Calculated properties

Formula	Symmetry	Theory	Incompressibility [GPa]
MoRhAl	I4mm	GGA-PBEsol	227
LaAsS₂	Cm, #8	GGA-PBEsol	31
CoNi₂Si₃P₆	C2, #5	GGA-PBEsol	119
SrMg₂La	P4/mmm, #123	GGA-PBEsol	27
ZrAg₂In₄	P4/mmm, #123	GGA-PBEsol	84
Hf₄N₄AtBr₃	Fmm2, #42	PET-MAD-S 1.6+D3(BJ) (machine-learned potential)	39
Zr2MoC2N	P-3m1	PET-OMAD-S (machine-learned potential)	257
Ca₃GeN₃	R3̄, #148	GGA-PBEsol	80
HfRhCuSn	F4̄3m, #216	r²SCAN	168
RbNaAg₄Au₂S₄	C2/m, #12	HSE12	9
Co₄Ni₆CuAg	I4/mmm, #139	EAM (force field)	142
KInO2	P63/mmc	N12	96